Q: What does GGA-PBEsol give for tetragonal CaPdGa$_{6}$ (P4/mmm)?
A: The bulk modulus is 74 GPa.

Q: What does GGA-PBEsol give for rhombohedral MgAl$_{2}$SiO$_{6}$ (R$\bar{3}$)?
A: The bulk modulus is 197 GPa.

Task: estimate the MACE-MPA-0 (machine-learned potential) result for tetragonal WPtAu (P4/nmm).
Answer: bulk modulus 199 GPa

Task: estimate the GGA-PBEsol result for tetragonal Ti$_{6}$Al$_{2}$C (P4/mmm).
Answer: bulk modulus 139 GPa